gaseous B(vinyl) (name: vinylboron) was studied in ωB97X-D3(BJ), where its Hirshfeld atomic charge of B equals -0.01 e and its Hirshfeld charge of the vinyl ligand equals 0.01 e. gaseous BMe3(PH3) (name: trimethyl(phosphine)boron) was studied in ωB97X-D3(BJ), where its Hirshfeld atomic charge of B equals 0.01 e, its Hirshfeld charge q(CH3) of each methyl ligand equals -0.12 e and its Hirshfeld (stockholder) charge on the phosphane ligand equals 0.36 e. gaseous BCl2(acac) (name: (acetylacetonato)dichloroborane) was studied in ωB97X-D3(BJ), where its Hirshfeld atomic charge of B equals 0.14 e, its least positive Hirshfeld partial charge among the chlorine atoms equals -0.20 e, its maximum Hirshfeld atomic charge q_max(Cl) equals -0.17 e and its Hirshfeld partial charge on the acetylacetonate (acac) group equals 0.23 e. Within ωB97X-D3(BJ), gaseous BH(PH3)⁺ (doublet, cation of: hydrido(phosphine)boron) is found to have a Hirshfeld atomic charge of B of 0.27 e, a Hirshfeld atomic charge of the terminal H on the B centre of 0.02 e, a Hirshfeld (stockholder) charge on the phosphane ligand of 0.71 e, a Hirshfeld N_α − N_β for the B atom of 0.76, an unpaired spin population on the terminal H of the central B from Hirshfeld analysis of 0.04 and a Hirshfeld spin on the phosphine ligand of 0.20. Within ωB97X-D3(BJ), gaseous BH2(tBu)⁺ (doublet, rearranged, cation of: (tert-butyl)borane) is found to have a Hirshfeld atomic charge of B of 0.19 e and a Hirshfeld N_α − N_β for the B atom of 0.22. gaseous BMe2Cl⁻ (doublet, anion of: chlorodimethylborane) was studied in ωB97X-D3(BJ) (remark: the ion is at best metastable), where its Hirshfeld atomic charge of B equals -0.15 e, its Hirshfeld charge q(CH3) of each methyl ligand equals -0.27 e, its Hirshfeld atomic charge of Cl equals -0.31 e, its Hirshfeld N_α − N_β for the B atom equals 0.63, its spin population (Hirshfeld) of each Me ligand equals 0.14 and its Hirshfeld N_α − N_β for the Cl atom equals 0.09. gaseous BH(OH)2⁺ (doublet, cation of: dihydroxyborane) was studied in ωB97X-D3(BJ), where its Hirshfeld atomic charge of B equals 0.47 e, its Hirshfeld atomic charge of the terminal H on the B centre equals 0.19 e, its Hirshfeld charge per hydroxo ligand equals 0.17 e, its Hirshfeld N_α − N_β for the B atom equals 0.14, its unpaired spin population on the terminal H of the central B from Hirshfeld analysis equals 0.41 and its Hirshfeld spin density on each hydroxide ligand equals 0.22. Within ωB97X-D3(BJ), gaseous BMeEt (name: ethyl(methyl)boron) is found to have a Hirshfeld atomic charge of B of 0.11 e, a Hirshfeld charge of the methyl ligand of -0.05 e, an ethyl ligand charge (Hirshfeld) of -0.06 e, a Hirshfeld N_α − N_β for the B atom of 0.73, a net Hirshfeld spin population (α − β) on Me of 0.13 and a Hirshfeld spin pop. on Et of 0.14. gaseous BMeI2⁻ (doublet, anion of: diiodo(methyl)borane) was studied in ωB97X-D3(BJ), where its Hirshfeld atomic charge of B equals -0.15 e, its Hirshfeld charge of the methyl ligand equals -0.23 e, its Hirshfeld net atomic charge on each iodine equals -0.31 e, its Hirshfeld N_α − N_β for the B atom equals 0.65, its net Hirshfeld spin population (α − β) on Me equals 0.11 and its Hirshfeld spin on each I equals 0.12. gaseous B(CF3)Cl2⁻ (doublet, anion of: dichloro(trifluoromethyl)borane) was studied in ωB97X-D3(BJ), where its Hirshfeld atomic charge of B equals -0.14 e, its Hirshfeld (stockholder) charge of the trifluoromethyl moiety equals -0.35 e, its Hirshfeld net atomic charge on each chlorine equals -0.25 e, its Hirshfeld N_α − N_β for the B atom equals 0.64, its net spin population on the trifluoromethyl moiety from Hirshfeld partitioning equals 0.14 and its Hirshfeld spin on each Cl equals 0.11. Within ωB97X-D3(BJ), gaseous B(NCO)3 (name: tris(isocyanato)borane) is found to have a Hirshfeld atomic charge of B of 0.35 e and a Hirshfeld charge on each isocyanato ligand of -0.12 e. Within ωB97X-D3(BJ), gaseous BCl2(NMe2)⁻ (doublet, anion of: dichloro(dimethylamino)borane) (remark: the ion is at best metastable) is found to have a Hirshfeld atomic charge of B of -0.10 e, a Hirshfeld net atomic charge on each chlorine of -0.28 e, a net charge on the dimethylamino ligand from Hirshfeld population analysis of -0.35 e, a Hirshfeld N_α − N_β for the B atom of 0.61, a Hirshfeld spin on each Cl of 0.10 and a NMe2 Hirshfeld spin population of 0.19. gaseous BEt (name: ethylboron) was studied in ωB97X-D3(BJ), where its Hirshfeld atomic charge of B equals 0.00 e and its ethyl ligand charge (Hirshfeld) equals 0.00 e. Within ωB97X-D3(BJ), gaseous B(PH3) (name: (phosphine)boron) (remark: a ground state's spin is unsure) is found to have a Hirshfeld atomic charge of B of -0.23 e, a Hirshfeld (stockholder) charge on the phosphane ligand of 0.23 e, a Hirshfeld N_α − N_β for the B atom of 0.69 and a Hirshfeld spin on the phosphine ligand of 0.31. Within ωB97X-D3(BJ), gaseous BH2(AsH3)⁺ (singlet, cation of: (arsine)dihydridoboron) is found to have a Hirshfeld atomic charge of B of 0.27 e, a Hirshfeld charge q per single-atom H ligand on the central B of 0.00 e and a Hirshfeld charge on the arsine ligand of 0.73 e. gaseous BCl2(OSiH3)⁻ (doublet, anion of: dichloro(siloxy)borane) was studied in ωB97X-D3(BJ) (remark: the ion is at best metastable), where its Hirshfeld atomic charge of B equals -0.03 e, its Hirshfeld net atomic charge on each chlorine equals -0.28 e, its Hirshfeld charge on the siloxo ligand equals -0.41 e, its Hirshfeld N_α − N_β for the B atom equals 0.55, its Hirshfeld spin on each Cl equals 0.10 and its Hirshfeld spin population on the siloxo ligand equals 0.24. gaseous BH2(SiMe3)⁺ (doublet, rearranged, cation of: (trimethylsilyl)borane) was studied in ωB97X-D3(BJ), where its Hirshfeld atomic charge of B equals 0.08 e and its Hirshfeld N_α − N_β for the B atom equals 0.31. gaseous BH(AsH3)⁺ (doublet, rearranged, cation of: (arsine)hydridoboron) was studied in ωB97X-D3(BJ), where its Hirshfeld atomic charge of B equals 0.23 e and its Hirshfeld N_α − N_β for the B atom equals 0.19. Within ωB97X-D3(BJ), gaseous BCl2(OiPr) (name: dichloro(isopropoxy)borane) is found to have a Hirshfeld atomic charge of B of 0.20 e, a Hirshfeld net atomic charge on each chlorine of -0.09 e and a Hirshfeld charge on the isopropoxide ligand of -0.03 e. Within ωB97X-D3(BJ), gaseous BH2(NH3)⁻ (singlet, in loosely held pieces, anion of: amminedihydridoboron) is found to have a Hirshfeld atomic charge of B of -0.01 e. gaseous B(SiH3) (name: (silyl)boron) was studied in ωB97X-D3(BJ) (remark: a structure keeps a stray imaginary mode), where its Hirshfeld atomic charge of B equals -0.02 e and its net charge on the silyl ligand from Hirshfeld analysis equals 0.02 e. gaseous BCl(OMe)⁺ (singlet, cation of: chloro(methoxo)boron) was studied in ωB97X-D3(BJ), where its Hirshfeld atomic charge of B equals 0.51 e, its Hirshfeld atomic charge of Cl equals 0.21 e and its q_Hirshfeld(OMe) equals 0.28 e. gaseous BCl2(NH2) (name: aminodichloroborane) was studied in ωB97X-D3(BJ), where its Hirshfeld atomic charge of B equals 0.17 e, its Hirshfeld net atomic charge on each chlorine equals -0.10 e and its amido ligand charge (Hirshfeld) equals 0.02 e. Within ωB97X-D3(BJ), gaseous BCl2(NMe3)⁻ (singlet, in loosely held pieces, anion of: dichloro(trimethylamine)boron) is found to have a Hirshfeld atomic charge of B of -0.27 e, a least positive Hirshfeld partial charge among the chlorine atoms of -0.31 e and a maximum Hirshfeld atomic charge q_max(Cl) of -0.30 e. gaseous BH2(CO)⁺ (singlet, cation of: carbonyldihydridoboron) was studied in ωB97X-D3(BJ), where its Hirshfeld atomic charge of B equals 0.41 e, its Hirshfeld net atomic charge on each hydrogen equals 0.04 e and its Hirshfeld fragment charge of CO equals 0.51 e. gaseous BMe2(NSi2H6)⁻ (doublet, anion of: (disilylamino)dimethylborane) was studied in ωB97X-D3(BJ) (remark: the ion is at best metastable), where its Hirshfeld atomic charge of B equals 0.01 e, its Hirshfeld charge q(CH3) of each methyl ligand equals -0.20 e, its Hirshfeld charge on the disilylamido ligand equals -0.60 e, its Hirshfeld N_α − N_β for the B atom equals 0.43, its spin population (Hirshfeld) of each Me ligand equals 0.09 and its Hirshfeld spin population on the disilylamido ligand equals 0.38. Within ωB97X-D3(BJ), gaseous BH2(NEtMe)⁺ (doublet, cation of: (ethylmethylamino)borane) is found to have a Hirshfeld atomic charge of B of 0.30 e, a Hirshfeld charge q per single-atom H ligand on the central B of 0.00 e, a Hirshfeld charge of the ethylmethylamido group of 0.71 e, a Hirshfeld N_α − N_β for the B atom of 0.08, a Hirshfeld spin population per terminal H on the central B of 0.02 and a Hirshfeld fragment spin of the N-ethyl-N-methylamido moiety of 0.88. gaseous B(NH2)3 (name: triaminoborane) was studied in ωB97X-D3(BJ), where its Hirshfeld atomic charge of B equals 0.19 e and its sum of Hirshfeld atomic charges within each amido ligand equals -0.07 e. gaseous BCl2(NSi2H6)⁺ (doublet, cation of: dichloro(disilylamino)borane) was studied in ωB97X-D3(BJ), where its Hirshfeld atomic charge of B equals 0.22 e, its Hirshfeld net atomic charge on each chlorine equals 0.07 e, its Hirshfeld charge on the disilylamido ligand equals 0.65 e, its Hirshfeld N_α − N_β for the B atom equals 0.03, its Hirshfeld spin on each Cl equals 0.05 and its Hirshfeld spin population on the disilylamido ligand equals 0.87.